Crystal	Space group	Theory	Remark	Enthalpy of mixing ΔH_mix from the Pm-3n end members Cr3Si and Mo3Si [meV per atom]
chromium molybdenum silicide (CrMo5Si2)	P-4m2, No. 115	PBEsol	doubtful: it includes the strain energy of another functional's geometry	31.84